Calculated properties

Q: What does DFT (PBEsol) give for Ge2SbPO in Cm?
A: The smallest first-neighbour distance of phosphorus is 2.355 Å and the distance from P to its farthest first-shell neighbor is 2.376 Å.

Q: What does DFT (PBE) give for ZnP₂O₆ in No. 15?
A: The smallest first-neighbour distance of phosphorus is 1.493 Å and the distance from P to its farthest first-shell neighbor is 1.616 Å.

Q: What does r2SCAN meta-GGA give for InKP₂S₇ in No. 5?
A: The smallest first-neighbour distance of phosphorus is 2.005 Å and the distance from P to its farthest first-shell neighbor is 2.150 Å.

Task: estimate the DFT (PBEsol) result for Nb₃TaAs₂P₂ in No. 8.
Answer: smallest first-neighbour distance of phosphorus 2.508 Å and distance from P to its farthest first-shell neighbor 2.535 Å

Q: What does DFT (PBE) give for InP₃O₉ in No. 9?
A: The smallest first-neighbour distance of phosphorus is 1.493 Å and the distance from P to its farthest first-shell neighbor is 1.613 Å.

Task: estimate the r2SCAN meta-GGA result for Ga₃PAs₂ in No. 9.
Answer: smallest first-neighbour distance of phosphorus 2.368 Å and distance from P to its farthest first-shell neighbor 2.379 Å

Task: estimate the DFT (PBE) result for CrNaP₂S₇ in No. 5.
Answer: smallest first-neighbour distance of phosphorus 2.031 Å and distance from P to its farthest first-shell neighbor 2.139 Å

Task: estimate the r2SCAN meta-GGA result for Ga2Al2N2AsP in P2.
Answer: smallest first-neighbour distance of phosphorus 2.297 Å and distance from P to its farthest first-shell neighbor 2.313 Å